We ran r2SCAN on the monoclinic indium digermanate (110) surface (d_slab = 10.5 Å) and found that its electron affinity is 5.36 eV. We ran PBE on the wurtzite aluminum monophosphide (10-10) surface (space group P63mc) (d_slab = 6.7 Å) and found that its electron affinity is 3.90 eV. We ran PBEsol on the orthorhombic InGa2P2As (100) surface (space group Imm2) (d_slab = 4.0 Å) and found that its electron affinity is 3.67 eV. When the monoclinic SnMgO2 (010) surface (space group P21/m) (d_slab = 5.3 Å) is calculated with PBE+D3(BJ), the electron affinity is 2.92 eV.